Calculated properties

| Formula | Space group | System | Method | Remark | Formation energy [eV per atom] |
|---|---|---|---|---|---|
| Y-Lu-Ru-In compound Y₃Lu₃Ru₄In₂ | I4/mmm | - | DFT (PBEsol) | - | -0.43 |
| Pd-Au-Sn compound PdAuSn | I4mm | - | optB88-vdW | - | -0.15 |
| molybdenum cobalt rhodium germanide MoCoRh₅Ge | Pmmm | - | r2SCAN meta-GGA | - | -0.19 |
| silver mercury iodide AgHg₂I₅ | P1 | - | r²SCAN+D3(BJ)-ATM | doubtful: it includes the strain energy of another functional's geometry | -0.52 |
| Rb2ZrCl2I4 | C2/m | - | DFT (PBEsol) | - | -1.60 |
| ordered MgTe₀.₅S₀.₅ | Cm | - | DFT (PBEsol) | - | -1.08 |
| tungsten chromium silicide W₂Cr₃Si | Amm2 | - | DFT (PBEsol) | - | -0.04 |
| Au-Sn-Bi compound Au₂SnBi₂ | P2₁/m | - | SG4 | - | -0.05 |
| strontium nickel tin silicide SrNiSn₂Si | I4mm | - | DFT (PBEsol) | - | -0.47 |
| Ru-Cu-Ni compound Ru₂CuNi | P4mm | - | MS1 | - | 0.17 |
| rubidium sodium lutetium fluoride Rb₂NaLuF₆ | I4/m | - | SevenNet-l3i5 (machine-learned potential) | - | -3.42 |
| ordered LuTa₀.₅Nb₀.₅Se₄ | C2 | - | PET-OMat-S (machine-learned potential) | - | -1.03 |
| ScTi | P-6m2 | 1 + 1 superlattice | HSE06 hybrid DFT | doubtful: it includes the strain energy of another functional's geometry | 0.13 |
| Ag-In compound AgIn₅ | P4/mmm | - | WC | doubtful: it includes the strain energy of another functional's geometry | 0.01 |
| MoPtS₃Te | P3m1 | - | rVV10 | - | -0.39 |
| barium magnesium bismuth hydride BaMgBiH | P3m1 | - | DFT-LDA | - | -0.74 |